We ran ωB97X-D3(BJ) on the transition state of the gas-phase ligand exchange Ni(CH2CHCH2)Cp + SiH2I2 → NiCpI + SiH2ICH2CHCH2 (singlet pathway, elementary step 1 of 2) and found that its imaginary frequency ν‡ (absolute value) is 115 cm-1, its nickel–silicon interatomic distance for the additional bond joining the reactants is 2.70 Å, its MBO(Ni–Si) for the additional bond between reactants 1 and 2 is 0.24 and its Σq_Hirshfeld (atoms of reactant 1) is -0.11 e.
We ran ωB97X-D3(BJ) on the gas-phase silylation TS for MoO2I2 + SiHCl3 → MoO2(SiCl3)I + HI (singlet PES) and found that its imaginary frequency ν‡ (absolute value) is 330 cm-1, its molybdenum–hydrogen interatomic distance for the additional bond joining the reactants is 2.11 Å, its MBO(Mo–H) for the additional bond between reactants 1 and 2 is 0.16 and its Σq_Hirshfeld (atoms of reactant 1) is 0.01 e.